When NiAl (CsCl structure) Σ3 (112)[1-10] STGB containing Co substituted for Ni (GB solute coverage = 1.24 atoms nm⁻²) is calculated with r2SCAN + Landauer transport (remark: this method missed its lab check on pure metals' clean boundaries; the solute hardly binds there; the solute's site lies off the boundary plane; the functionals differ widely on the added resistance; what a magnetic solute adds depends strongly on the functional; the functionals differ on the solute's moment; may not be converged), the specific resistance added to the clean boundary's is 0.080 fΩ m², the specific resistance is 0.371 fΩ m², the mean electron reflection probability is 28.0 % and the Landauer conductance per area is 0.7545 ×10¹⁵ S/m².
When interstitial O at the asymmetric 52.2° grain boundary (3 -4 0)/(2 -11 10) (Σ75) in bcc Mo (site ranked 27 of 142 from the most stable by a learned potential, 0.67 solute atoms per nm²) is calculated with r2SCAN + Landauer transport (remark: this method missed its lab check on pure metals' clean boundaries; the solute changed the boundary's structure), the specific resistance added to the clean boundary's is 0.061 fΩ m², the specific resistance is 1.01 fΩ m², the mean electron reflection probability (incident from the (3 -4 0) grain) is 54.6 %, the mean electron reflection probability (incident from the (2 -11 10) grain) is 53.9 % and the Landauer conductance per area is 0.5392 ×10¹⁵ S/m².
When S at the Σ11 (113)[1-10] symmetric tilt grain boundary in fcc Ir (substituting for Ir, 2.72 solute atoms per nm²) is calculated with PBEsol with spin–orbit coupling + Landauer transport (remark: the same calculation in r2SCAN missed its lab check on pure metals' clean boundaries; may not be converged), the specific resistance added to the clean boundary's is 0.136 fΩ m², the specific resistance is 0.464 fΩ m², the mean electron reflection probability is 47.3 % and the Landauer conductance per area is 1.020 ×10¹⁵ S/m².
We ran LAK + Landauer transport on interstitial O at the asymmetric 53° grain boundary (12 -10 -2 3)/(-4 -6 10 13) in hcp Ru (site ranked 30 of 161 from the most stable by a learned potential, 0.77 solute atoms per nm²) (remark: the same calculation in r2SCAN missed its lab check on pure metals' clean boundaries) and found that its specific resistance added to the clean boundary's is 0.028 fΩ m², its specific resistance is 0.823 fΩ m², its mean electron reflection probability (incident from the (12 -10 -2 3) grain) is 53.1 %, its mean electron reflection probability (incident from the (-4 -6 10 13) grain) is 60.2 % and its Landauer conductance per area is 0.6885 ×10¹⁵ S/m².
We ran PBEsol + Landauer transport on Mg at the Σ17 (410)[001] symmetric tilt grain boundary in fcc Cu (sitting substitutionally on Cu positions, solute excess counted as 3.79 solute atoms per nm²) (remark: the same calculation in r2SCAN missed its lab check on pure metals' clean boundaries; may not be converged) and found that its specific resistance added to the clean boundary's is 0.008 fΩ m², its specific resistance is 0.136 fΩ m², its mean electron reflection probability is 13.4 % and its Landauer conductance per area is 0.9861 ×10¹⁵ S/m².
We ran PBEsol + Landauer transport on S at the Σ5 (210)[001] symmetric tilt grain boundary in fcc Rh (interstitial, 3.1 solute atoms per nm²) (remark: the same calculation in r2SCAN missed its lab check on pure metals' clean boundaries; the solute changed the boundary's structure; may not be converged) and found that its specific resistance added to the clean boundary's is 0.13 fΩ m², its specific resistance is 0.447 fΩ m², its mean electron reflection probability is 51.1 % and its Landauer conductance per area is 1.144 ×10¹⁵ S/m².
When RuAl (CsCl structure) Σ3 (112)[1-10] STGB containing W substituted for Ru (GB solute coverage = 4.59 atoms nm⁻²) is calculated with PBEsol + Landauer transport (remark: the same calculation in r2SCAN missed its lab check on pure metals' clean boundaries; the solute changed the boundary's structure; may not be converged), the specific resistance added to the clean boundary's is 0.773 fΩ m², the specific resistance is 1.40 fΩ m², the mean electron reflection probability is 65.6 % and the Landauer conductance per area is 0.4703 ×10¹⁵ S/m².